Relaxed structures from a DFT study of P on Sb's site at the Sb core of the 30° Shockley partial in GaSb (F-43m)

They can include metastable forms and reference structures, such as a clean host or a free molecule. Learned potentials proposed many of the starting structures, and made any amorphous part.

The defect in the dipole's cell (Ga288PSb287, charge +2), relaxed in r2SCAN:
576
Lattice="23.1983 -21.2788 1.0439 21.9976 21.2788 -0.9209 0 0 17.3492" pbc="T T T"
Sb 13.515 10.178 -0.389
Ga 16.04 11.05 -0.252
Ga 31.103 11.107 -0.315
Sb 18.593 6.623 -0.2
Sb 26.136 6.635 -0.168
Ga 21.104 7.502 -0.167
Ga 28.634 7.524 -0.224
Sb 21.08 10.161 -0.183
Sb 28.613 10.183 -0.232
Ga 23.587 11.041 -0.179
Sb 16.07 13.717 -0.222
Ga 18.591 14.595 -0.152
Ga 26.091 14.583 -0.172
Sb 23.709 3.088 -0.079
Ga 18.652 3.963 -0.126
Ga 26.205 3.978 -0.106
Sb 23.59 13.701 -0.141
Sb 26.127 17.24 -0.09
Sb 18.664 17.256 -0.059
Ga 21.186 18.153 -0.036
Ga 16.427 0.408 0.06
Ga 23.828 0.433 0.053
Sb 13.978 -0.548 0.151
Ga 13.833 -3.238 0.324
Ga 29.066 -3.097 0.267
Sb 31.694 -7.504 0.435
Sb 34.228 -3.88 0.435
Ga 11.605 -6.575 0.501
Ga 34.212 -6.567 0.536
P 11.608 -4.182 0.498
Sb 9.116 -7.528 0.635
Ga 6.617 -3.145 0.766
Ga 36.774 -3.04 0.928
Sb 6.657 -0.467 0.931
Ga 4.224 0.479 1.045
Sb 44.6 -0.457 1.181
Ga 42.123 0.447 1.252
Sb 4.573 3.119 1.303
Sb 36.937 -0.394 1.416
Ga 7.133 3.976 1.369
Sb 7.185 6.641 1.478
Ga 37.317 4.061 1.624
Sb 37.355 6.701 1.664
Ga 9.718 7.498 1.692
Sb 12.359 3.038 1.832
Sb 34.834 3.217 1.83
Ga 32.363 7.571 1.799
Sb 32.341 10.211 1.825
Ga 12.256 11.094 1.753
Ga 14.863 3.97 1.949
Sb 14.809 6.631 1.861
Sb 29.888 6.639 1.935
Sb 17.309 10.174 1.93
Ga 27.342 11.038 1.943
Sb 10.389 -0.713 1.99
Ga 29.95 3.982 2.006
Sb 22.37 6.624 2.01
Ga 17.325 7.512 1.953
Ga 24.872 7.503 2.001
Sb 24.843 10.159 1.986
Ga 19.823 11.051 1.982
Sb 19.84 13.712 2.022
Sb 27.333 13.689 1.977
Ga 22.349 14.595 2.037
Sb 32.522 -0.439 2.132
Sb 19.934 3.088 2.066
Sb 27.464 3.09 2.066
Ga 22.438 3.968 2.076
Sb 22.408 17.254 2.13
Ga 24.916 18.15 2.104
Sb 25.13 -0.453 2.212
Ga 20.087 0.438 2.241
Ga 27.624 0.434 2.169
Ga 22.768 -17.265 2.346
Sb 17.596 -0.453 2.289
Ga 12.738 0.432 2.261
Sb 20.265 -18.166 2.385
Sb 22.837 -14.609 2.435
Ga 25.348 -13.725 2.442
Ga 22.831 -6.642 2.442
Sb 22.764 -3.985 2.371
Ga 17.706 -3.106 2.375
Ga 25.27 -3.107 2.376
Ga 17.85 -13.706 2.499
Sb 17.855 -11.056 2.525
Sb 25.373 -11.066 2.476
Ga 20.354 -10.176 2.477
Ga 27.888 -10.188 2.521
Sb 20.329 -7.521 2.459
Sb 27.88 -7.527 2.495
Ga 15.31 -6.665 2.544
Sb 15.214 -4.017 2.463
Sb 30.353 -3.98 2.479
Ga 10.441 -3.34 2.45
Ga 32.864 -3.056 2.532
Ga 12.833 -10.174 2.637
Ga 30.396 -6.641 2.577
Sb 32.942 -11.1 2.686
Sb 12.811 -7.519 2.656
Sb 35.477 -7.504 2.739
Ga 34.81 0.705 2.669
Ga 7.826 -6.714 2.814
Sb 7.906 -4.077 2.848
Ga 38.009 -6.656 2.979
Ga 8.127 0.422 2.991
Sb 38.067 -3.993 3.072
Ga 40.614 -3.127 3.161
Sb 3.055 -0.46 3.215
Ga 0.581 0.457 3.286
Sb 40.89 -0.471 3.405
Ga 38.42 0.396 3.517
Sb 8.443 3.047 3.522
Sb 38.54 3.088 3.738
Ga 36.106 7.584 3.842
Ga 11.001 3.881 3.924
Sb 10.995 6.572 3.893
Sb 13.516 10.177 3.949
Ga 33.63 4.173 3.988
Sb 33.591 6.781 3.981
Ga 13.514 7.497 4.003
Ga 31.092 11.058 4.02
Sb 18.595 6.63 4.138
Ga 28.634 7.517 4.109
Sb 28.597 10.168 4.104
Ga 16.037 11.058 4.086
Sb 16.059 13.727 4.12
Sb 16.148 3.088 4.162
Sb 31.211 3.092 4.158
Ga 18.662 3.972 4.215
Ga 26.202 3.968 4.229
Sb 26.138 6.625 4.166
Ga 21.106 7.508 4.171
Sb 21.086 10.168 4.153
Ga 23.594 11.049 4.157
Sb 23.606 13.71 4.193
Ga 18.582 14.596 4.193
Ga 26.111 14.596 4.162
Sb 26.19 17.256 4.229
Ga 31.28 0.409 4.31
Sb 23.709 3.086 4.255
Sb 18.643 17.257 4.294
Ga 21.162 18.152 4.31
Sb 21.386 -0.45 4.395
Sb 28.808 -0.455 4.392
Ga 16.287 0.443 4.432
Ga 23.875 0.433 4.373
Sb 24.003 -18.159 4.511
Ga 26.526 -17.261 4.521
Sb 18.986 -3.99 4.546
Ga 21.486 -3.106 4.522
Sb 13.789 -0.484 4.545
Ga 19.022 -17.27 4.569
Sb 26.599 -14.604 4.616
Ga 21.586 -13.723 4.61
Sb 21.602 -11.064 4.644
Ga 24.109 -10.183 4.64
Sb 24.09 -7.525 4.621
Ga 26.602 -6.651 4.648
Ga 19.073 -6.643 4.627
Sb 26.542 -3.994 4.568
Ga 29.051 -3.101 4.61
Sb 19.086 -14.612 4.65
Ga 29.125 -13.728 4.679
Sb 29.16 -11.062 4.703
Ga 16.603 -10.181 4.703
Sb 16.582 -7.533 4.694
Ga 14.006 -3.135 4.651
Sb 14.106 -11.054 4.779
Ga 31.685 -10.18 4.827
Sb 31.7 -7.502 4.77
Ga 11.553 -6.654 4.845
Sb 11.521 -3.991 4.805
Sb 34.248 -3.881 4.769
Ga 34.22 -6.568 4.869
Sb 9.074 -7.574 4.968
Ga 6.715 -3.148 5.074
Ga 36.818 -3.082 5.246
Sb 6.922 -0.481 5.208
Ga 34.897 0.7 5.182
Ga 4.422 0.453 5.333
Sb 44.513 -0.457 5.553
Ga 42.033 0.451 5.64
Sb 4.601 3.11 5.628
Sb 37.183 -0.463 5.701
Ga 7.146 3.974 5.683
Sb 7.195 6.64 5.801
Ga 37.341 4.071 5.915
Sb 37.36 6.711 5.991
Ga 9.725 7.499 6.022
Sb 34.874 3.199 6.08
Ga 12.257 11.097 6.09
Sb 12.322 3.025 6.189
Sb 14.797 6.62 6.204
Ga 32.354 7.575 6.184
Sb 32.339 10.211 6.184
Ga 14.846 3.953 6.295
Ga 29.94 3.983 6.306
Sb 22.374 6.626 6.345
Sb 29.879 6.638 6.275
Ga 17.318 7.506 6.291
Ga 24.875 7.502 6.334
Sb 17.307 10.169 6.264
Sb 24.839 10.157 6.323
Ga 19.824 11.046 6.318
Ga 27.338 11.031 6.284
Sb 27.327 13.682 6.321
Sb 32.745 -0.381 6.414
Sb 19.945 3.092 6.402
Sb 27.455 3.087 6.406
Ga 22.446 3.97 6.413
Sb 19.846 13.708 6.354
Ga 22.357 14.595 6.368
Ga 24.94 18.156 6.417
Ga 20.121 0.441 6.54
Sb 22.428 17.255 6.45
Sb 17.641 -0.455 6.561
Sb 25.092 -0.457 6.577
Ga 27.573 0.432 6.551
Sb 20.249 -18.163 6.729
Ga 22.757 -17.262 6.688
Sb 22.753 -3.987 6.708
Ga 17.752 -3.109 6.72
Ga 25.259 -3.111 6.714
Sb 22.831 -14.606 6.775
Ga 17.856 -13.703 6.831
Ga 25.342 -13.716 6.782
Sb 25.373 -11.057 6.814
Ga 20.352 -10.174 6.816
Sb 20.325 -7.519 6.801
Sb 27.889 -7.516 6.831
Ga 22.828 -6.643 6.784
Sb 15.273 -4.013 6.807
Sb 30.375 -3.958 6.81
Ga 12.57 0.421 6.762
Sb 17.854 -11.054 6.865
Ga 27.891 -10.179 6.86
Ga 15.32 -6.667 6.865
Ga 30.409 -6.625 6.91
Ga 32.892 -3.018 6.854
Sb 32.945 -11.1 7.021
Ga 12.849 -10.22 6.964
Sb 12.837 -7.581 6.96
Sb 35.473 -7.502 7.081
Ga 10.31 -3.26 7.11
Ga 7.822 -6.729 7.163
Ga 38.002 -6.652 7.331
Sb 7.824 -4.089 7.252
Sb 38.049 -3.986 7.441
Ga 40.591 -3.114 7.515
Sb 3.113 -0.451 7.476
Ga 7.944 0.481 7.496
Ga 0.635 0.458 7.563
Sb 10.293 -0.671 7.746
Sb 40.767 -0.448 7.802
Sb 8.397 3.092 7.882
Ga 38.276 0.49 7.953
Sb 38.507 3.153 8.089
Sb 10.985 6.582 8.234
Ga 36.11 7.567 8.186
Ga 10.979 3.897 8.273
Ga 33.643 4.009 8.302
Sb 33.625 6.665 8.308
Ga 13.509 7.502 8.342
Sb 13.517 10.181 8.285
Sb 28.591 10.155 8.443
Ga 16.042 11.053 8.423
Ga 31.075 11.064 8.36
Sb 16.168 3.088 8.497
Sb 31.176 3.118 8.486
Ga 18.67 3.983 8.549
Sb 18.602 6.639 8.475
Sb 26.127 6.624 8.507
Ga 21.113 7.511 8.508
Ga 28.623 7.503 8.451
Sb 21.084 10.169 8.492
Ga 23.591 11.046 8.496
Sb 16.072 13.719 8.453
Sb 23.595 13.706 8.534
Ga 18.594 14.596 8.523
Ga 26.096 14.587 8.502
Ga 31.405 0.475 8.557
Sb 23.706 3.085 8.596
Ga 26.201 3.969 8.569
Sb 26.13 17.245 8.583
Sb 18.672 17.258 8.616
Ga 21.198 18.153 8.64
Sb 21.336 -0.45 8.749
Sb 28.91 -0.447 8.69
Ga 16.461 0.45 8.735
Ga 23.827 0.43 8.728
Sb 24.014 -18.159 8.838
Ga 26.535 -17.262 8.845
Sb 14.018 -0.482 8.825
Ga 19.016 -17.265 8.916
Sb 26.604 -14.606 8.943
Sb 18.999 -3.987 8.904
Sb 26.546 -3.985 8.903
Ga 21.494 -3.105 8.87
Ga 29.061 -3.098 8.941
Sb 19.08 -14.607 8.992
Ga 21.582 -13.721 8.951
Ga 29.131 -13.737 9.008
Sb 21.603 -11.062 8.982
Sb 29.161 -11.068 9.038
Ga 16.594 -10.186 9.044
Ga 24.111 -10.179 8.979
Sb 16.567 -7.533 9.034
Sb 24.097 -7.521 8.958
Ga 19.062 -6.643 8.97
Ga 26.609 -6.644 8.984
Ga 14.035 -3.144 8.982
Sb 14.095 -11.063 9.136
Sb 31.694 -7.504 9.109
Sb 34.228 -3.879 9.109
Ga 31.684 -10.182 9.162
Ga 11.608 -6.821 9.175
Ga 34.212 -6.566 9.21
Sb 11.625 -4.208 9.178
Sb 9.079 -7.583 9.309
Ga 6.617 -3.127 9.439
Ga 36.774 -3.039 9.602
Sb 6.655 -0.45 9.604
Ga 4.219 0.483 9.719
Sb 44.602 -0.457 9.856
Ga 42.124 0.447 9.926
Sb 4.569 3.123 9.977
Ga 7.124 3.992 10.043
Sb 36.937 -0.393 10.09
Sb 7.182 6.652 10.153
Ga 37.316 4.066 10.303
Sb 37.351 6.707 10.347
Ga 9.719 7.5 10.367
Ga 12.257 11.096 10.428
Sb 12.36 3.045 10.506
Sb 34.833 3.219 10.506
Sb 14.81 6.636 10.536
Ga 32.361 7.565 10.475
Sb 32.34 10.203 10.501
Ga 14.866 3.976 10.624
Sb 29.886 6.633 10.61
Ga 17.327 7.516 10.629
Sb 17.311 10.177 10.606
Ga 27.339 11.035 10.62
Sb 10.369 -0.678 10.677
Sb 19.939 3.092 10.742
Sb 27.462 3.087 10.741
Ga 29.949 3.978 10.682
Sb 22.37 6.626 10.686
Ga 24.872 7.503 10.677
Sb 24.84 10.159 10.662
Ga 19.825 11.053 10.658
Sb 19.842 13.715 10.697
Sb 27.333 13.688 10.652
Ga 22.353 14.596 10.712
Sb 32.522 -0.438 10.807
Ga 27.623 0.432 10.845
Ga 22.441 3.97 10.753
Sb 22.421 17.256 10.809
Ga 24.933 18.151 10.789
Sb 25.128 -0.455 10.888
Ga 12.735 0.438 10.938
Ga 20.093 0.441 10.918
Ga 22.768 -17.264 11.02
Sb 17.606 -0.45 10.964
Sb 20.265 -18.165 11.059
Sb 22.837 -14.608 11.109
Ga 25.348 -13.724 11.117
Sb 25.372 -11.065 11.15
Sb 20.329 -7.52 11.136
Ga 22.831 -6.641 11.119
Sb 22.758 -3.985 11.053
Ga 17.749 -3.105 11.074
Ga 25.266 -3.109 11.054
Ga 17.849 -13.706 11.175
Sb 17.852 -11.056 11.203
Ga 20.351 -10.175 11.154
Ga 27.888 -10.189 11.196
Sb 27.879 -7.528 11.169
Ga 15.314 -6.663 11.213
Sb 15.268 -4.009 11.16
Sb 30.351 -3.98 11.152
Ga 32.862 -3.056 11.206
Ga 12.848 -10.218 11.338
Ga 30.395 -6.641 11.252
Ga 10.342 -3.264 11.311
Ga 34.811 0.706 11.344
Sb 32.943 -11.098 11.36
Sb 12.833 -7.577 11.366
Sb 35.478 -7.502 11.414
Ga 7.829 -6.719 11.497
Sb 7.849 -4.076 11.554
Ga 38.01 -6.656 11.654
Sb 38.07 -3.992 11.745
Ga 8.117 0.455 11.663
Ga 40.618 -3.127 11.834
Sb 3.057 -0.458 11.893
Ga 0.583 0.456 11.962
Sb 40.891 -0.471 12.079
Ga 38.42 0.396 12.191
Sb 8.434 3.07 12.198
Sb 38.541 3.088 12.413
Ga 36.107 7.584 12.536
Ga 10.999 3.882 12.598
Sb 10.995 6.573 12.568
Sb 13.516 10.178 12.625
Ga 33.63 4.173 12.665
Sb 33.59 6.781 12.659
Ga 13.514 7.498 12.679
Ga 31.092 11.057 12.693
Sb 16.147 3.087 12.836
Sb 31.211 3.092 12.835
Sb 18.595 6.629 12.814
Sb 26.138 6.625 12.842
Ga 21.106 7.508 12.847
Ga 28.634 7.516 12.784
Sb 21.086 10.168 12.829
Sb 28.597 10.168 12.779
Ga 23.594 11.049 12.834
Ga 16.038 11.058 12.762
Sb 16.06 13.727 12.795
Ga 26.112 14.596 12.838
Sb 23.709 3.086 12.932
Ga 18.661 3.971 12.89
Ga 26.202 3.968 12.905
Sb 23.607 13.71 12.869
Ga 18.583 14.596 12.867
Sb 26.195 17.256 12.929
Ga 23.875 0.433 13.05
Ga 31.28 0.409 12.986
Sb 18.645 17.257 12.968
Ga 21.164 18.152 12.984
Sb 21.387 -0.451 13.074
Sb 28.808 -0.455 13.068
Ga 16.285 0.441 13.102
Sb 24.003 -18.159 13.186
Ga 19.023 -17.27 13.244
Ga 26.525 -17.26 13.198
Sb 26.542 -3.994 13.244
Ga 21.489 -3.106 13.214
Sb 13.787 -0.485 13.218
Sb 19.087 -14.612 13.326
Sb 26.599 -14.603 13.291
Ga 21.587 -13.723 13.285
Sb 21.603 -11.064 13.319
Ga 24.11 -10.183 13.315
Sb 24.091 -7.525 13.297
Ga 26.602 -6.652 13.324
Ga 19.074 -6.644 13.306
Sb 18.989 -3.99 13.255
Ga 14.004 -3.137 13.324
Ga 29.051 -3.101 13.285
Ga 29.124 -13.727 13.357
Sb 29.16 -11.062 13.38
Ga 16.602 -10.179 13.382
Sb 16.581 -7.53 13.369
Sb 31.7 -7.502 13.445
Sb 34.248 -3.881 13.442
Sb 14.107 -11.055 13.492
Ga 31.685 -10.179 13.502
Ga 11.553 -6.651 13.521
Ga 34.221 -6.568 13.544
Sb 11.522 -3.988 13.581
Sb 9.075 -7.574 13.651
Ga 6.72 -3.146 13.788
Ga 36.818 -3.082 13.919
Sb 6.924 -0.479 13.879
Ga 34.897 0.699 13.858
Ga 4.424 0.452 14.011
Sb 44.515 -0.458 14.229
Ga 42.034 0.45 14.315
Sb 4.6 3.11 14.305
Sb 37.183 -0.464 14.375
Ga 7.145 3.974 14.368
Sb 7.195 6.639 14.481
Ga 37.344 4.065 14.593
Sb 37.364 6.704 14.674
Ga 9.725 7.498 14.698
Sb 34.875 3.198 14.756
Ga 12.256 11.097 14.765
Sb 12.317 3.016 14.863
Sb 14.794 6.613 14.879
Ga 32.356 7.581 14.861
Sb 17.305 10.165 14.94
Sb 32.34 10.219 14.86
Ga 14.84 3.944 14.969
Ga 29.941 3.987 14.982
Sb 22.372 6.624 15.021
Sb 29.882 6.644 14.95
Ga 17.314 7.501 14.966
Ga 24.875 7.501 15.01
Sb 24.841 10.156 14.999
Ga 19.822 11.043 14.994
Ga 27.34 11.031 14.96
Sb 19.844 13.706 15.029
Sb 27.324 13.68 14.997
Ga 22.354 14.593 15.044
Sb 32.746 -0.382 15.089
Sb 19.94 3.088 15.077
Sb 27.457 3.09 15.082
Ga 22.442 3.968 15.089
Sb 22.421 17.253 15.129
Ga 24.93 18.155 15.101
Sb 17.632 -0.459 15.235
Ga 20.115 0.437 15.216
Ga 27.575 0.434 15.227
Sb 25.094 -0.456 15.253
Sb 20.25 -18.164 15.403
Ga 22.758 -17.263 15.363
Sb 22.832 -14.607 15.449
Sb 22.76 -3.988 15.391
Ga 17.712 -3.11 15.418
Ga 25.265 -3.11 15.392
Ga 12.564 0.41 15.438
Ga 17.857 -13.703 15.507
Ga 25.343 -13.716 15.458
Sb 17.856 -11.053 15.542
Sb 25.374 -11.058 15.488
Ga 20.355 -10.175 15.492
Ga 27.892 -10.179 15.537
Sb 20.326 -7.521 15.479
Sb 27.89 -7.517 15.506
Ga 15.315 -6.661 15.534
Ga 22.829 -6.644 15.46
Sb 15.216 -4.013 15.512
Sb 30.377 -3.958 15.484
Ga 32.894 -3.018 15.528
Ga 30.41 -6.625 15.585
Sb 32.944 -11.1 15.696
Ga 12.835 -10.174 15.665
Sb 12.817 -7.521 15.669
Sb 35.472 -7.502 15.756
Ga 7.816 -6.731 15.844
Ga 38.001 -6.652 16.005
Sb 7.87 -4.096 15.955
Ga 10.402 -3.34 15.968
Sb 38.048 -3.987 16.114
Ga 40.59 -3.115 16.187
Sb 3.114 -0.453 16.153
Ga 0.637 0.458 16.24
Ga 7.953 0.451 16.17
Sb 10.306 -0.709 16.433
Sb 40.768 -0.45 16.476
Ga 38.278 0.484 16.627
Sb 8.404 3.069 16.556
Sb 38.51 3.145 16.764
Ga 10.98 3.891 16.948
Sb 10.984 6.578 16.909
Ga 36.108 7.573 16.86
Ga 33.645 4.01 16.976
Sb 33.626 6.668 16.983
Ga 13.507 7.499 17.017
Ga 31.406 0.476 17.232
Sb 16.146 3.056 17.172
Sb 31.178 3.12 17.16
Sb 21.336 -0.449 17.423
Sb 28.912 -0.446 17.365
Sb 24.015 -18.159 17.514
Ga 26.536 -17.264 17.522
Ga 21.489 -3.103 17.545
Ga 19.017 -17.266 17.59
Sb 26.605 -14.607 17.619
Ga 21.584 -13.722 17.626
Sb 24.099 -7.522 17.633
Ga 19.058 -6.645 17.644
Sb 18.992 -3.989 17.578
Sb 26.553 -3.985 17.578
Sb 19.082 -14.608 17.666
Ga 29.132 -13.738 17.687
Sb 21.606 -11.064 17.656
Sb 29.161 -11.07 17.715
Ga 16.595 -10.18 17.718
Ga 24.113 -10.181 17.654
Sb 16.561 -7.528 17.708
Ga 26.611 -6.644 17.659
Sb 14.095 -11.054 17.81
Ga 31.684 -10.182 17.838
